First-principles data

r²SCAN+rVV10 predicts that Ca(H2PO2)2 in C2/c has a mean atomic volume of 12.2 Å^3/atom.
DFT (r2SCAN) predicts that molybdenum nickel silicide (MoNi$_6$Si) in Cmmm, #65 has a magnetization M of 0.00 μB per atom.
r²SCAN+rVV10 predicts that the (110) face of Zr-Mo-Tc compound Zr$_2$MoTc in Fm$\bar{3}$m, #225 has a surface formation energy of 2.40 J/m².
r²SCAN+rVV10 gives BaIn$_2$GeTe$_6$ in I422, #97 a magnetization M of 0.00 μB per atom.